a free-standing (110) film of 12 cation layers cut from rock salt (Fm-3m) ZnO, bare by r2SCAN+rVV10 (remark: not checked against measurements) → surface stress σs parallel to the 3.01 Å side of the cell (+ tensile, − compressive) -2.44 N/m, surface stress perpendicular to the 3.01 Å cell edge (tensile positive) 6.91 N/m, absolute shear surface stress along the 3.01 Å lattice vector 0.01 N/m